First-principles data

1. In4Zn in I4/m, tetragonal: r2SCAN zz component of the Zn electric-field-gradient tensor in its principal axis system -0.82 ×10²¹ V/m², quadrupole asymmetry parameter for zinc 0.00, modulus of the zinc nuclear quadrupole coupling e²Qq/h 2.43 MHz, position of the highest-frequency peak in the zinc NQR spectrum 0.730 MHz, zz component of the In electric-field-gradient tensor in its principal axis system 0.32 ×10²¹ V/m², quadrupole asymmetry parameter for indium 0.34